First-principles data

## spodiosite-type Ca2CrO4Cl
r2SCAN+U results
average on-site harmonic force constant for calcium: 102 N/m
average on-site harmonic force constant for chromium: 748 N/m
average on-site harmonic force constant for chlorine: 54 N/m
average on-site harmonic force constant for oxygen: 235 N/m

## Sr3CoScO6 (R-3c)
r2SCAN+U results
average on-site harmonic force constant for strontium: 136 N/m
average on-site harmonic force constant for cobalt: 443 N/m
average on-site harmonic force constant for scandium: 288 N/m
average on-site harmonic force constant for oxygen: 172 N/m

## Sr6CaZr(BO3)6 (R-3)
DFT (r2SCAN) results
average on-site harmonic force constant for strontium: 110 N/m
average on-site harmonic force constant for calcium: 136 N/m
average on-site harmonic force constant for zirconium: 416 N/m
average on-site harmonic force constant for boron: 616 N/m
average on-site harmonic force constant for oxygen: 300 N/m

## YAgSeS (Cmm2)
DFT (r2SCAN) results
average on-site harmonic force constant for silver: 42 N/m
average on-site harmonic force constant for yttrium: 107 N/m
average on-site harmonic force constant for selenium: 102 N/m
average on-site harmonic force constant for sulfur: 97 N/m

## sigma-Ta2Al (P42/mnm)
DFT (r2SCAN) results
average on-site harmonic force constant for tantalum: 204 N/m
average on-site harmonic force constant for aluminum: 157 N/m

## Ag5AuF8 (I-4)
DFT (r2SCAN) results
average on-site harmonic force constant for silver: 55 N/m
average on-site harmonic force constant for gold: 489 N/m
average on-site harmonic force constant for fluorine: 83 N/m

## Rb3SbS3 (P2_13)
r2SCAN+rVV10 results
average on-site harmonic force constant for rubidium: 32 N/m
average on-site harmonic force constant for antimony: 183 N/m
average on-site harmonic force constant for sulfur: 83 N/m

## C3H9AlCl3P (P21/m)
r2SCAN+rVV10 results
average on-site harmonic force constant for aluminum: 264 N/m
average on-site harmonic force constant for carbon: 755 N/m
average on-site harmonic force constant for phosphorus: 520 N/m
average on-site harmonic force constant for hydrogen: 221 N/m
average on-site harmonic force constant for chlorine: 88 N/m

## BiSb3Te6 (Cm)
r2SCAN+rVV10 results
average on-site harmonic force constant for bismuth: 72 N/m
average on-site harmonic force constant for antimony: 67 N/m
average on-site harmonic force constant for tellurium: 66 N/m

## low-temperature tetragonal Pr2NiO4
r2SCAN+U results
average on-site harmonic force constant for praseodymium: 200 N/m
average on-site harmonic force constant for nickel: 278 N/m
average on-site harmonic force constant for oxygen: 153 N/m

## molybdenum hemicarbide (Pnnm)
DFT (r2SCAN) results
average on-site harmonic force constant for molybdenum: 249 N/m
average on-site harmonic force constant for carbon: 265 N/m

## C3H5KN2O5 (Pnnm)
r2SCAN+rVV10 results
average on-site harmonic force constant for potassium: 53 N/m
average on-site harmonic force constant for carbon: 883 N/m
average on-site harmonic force constant for oxygen: 461 N/m
average on-site harmonic force constant for nitrogen: 834 N/m
average on-site harmonic force constant for hydrogen: 264 N/m

## K3MoO(SH)S3 (Pmn2_1)
r2SCAN+rVV10 results
average on-site harmonic force constant for potassium: 33 N/m
average on-site harmonic force constant for molybdenum: 633 N/m
average on-site harmonic force constant for oxygen: 256 N/m
average on-site harmonic force constant for hydrogen: 139 N/m
average on-site harmonic force constant for sulfur: 144 N/m

## Pd21Ge8 (I4_1/a)
DFT (r2SCAN) results
average on-site harmonic force constant for palladium: 124 N/m
average on-site harmonic force constant for germanium: 128 N/m

## Sr3SbBO3 (P63/mmc)
DFT (r2SCAN) results
average on-site harmonic force constant for strontium: 91 N/m
average on-site harmonic force constant for antimony: 73 N/m
average on-site harmonic force constant for boron: 599 N/m
average on-site harmonic force constant for oxygen: 281 N/m

## MgZn2TeO6 (C2/c)
DFT (r2SCAN) results
average on-site harmonic force constant for magnesium: 167 N/m
average on-site harmonic force constant for zinc: 191 N/m
average on-site harmonic force constant for tellurium: 738 N/m
average on-site harmonic force constant for oxygen: 240 N/m